Computed values

r2SCAN run on monoclinic HfO2 (P2_1/c, no. 14) finished: E − E_fluorite = -83.70 meV atom⁻¹